Computed values

According to transition-state theory on r2SCAN+rVV10 (no better than guessing on published processes), the initial uptake of MoOCl4 after the inhibitor butanal (100 Pa; a layer with a one-molecule gap in each cell wherever it stays) on bare TiN(100) versus amorphous SiO$_{2}$ with 4.1 OH per nm² (precursor partial pressure 10 Pa) (remark: this method missed its lab check on sticking probabilities; first steps on ideal surfaces, not a film's selectivity; one patch of a glass that a learned potential made; the slab has a lower form; this approach missed its lab check on selectivity; uptake on TiN(100) is rough) has an orders of magnitude in uptake-rate ratio, TiN(100) over SiO$_{2}$, at 250 °C of 1.2, an orders of magnitude in uptake-rate ratio, TiN(100) over SiO$_{2}$, at 400 °C of 1.8 and an orders of magnitude in uptake-rate ratio, TiN(100) over SiO$_{2}$, at 550 °C of 1.8.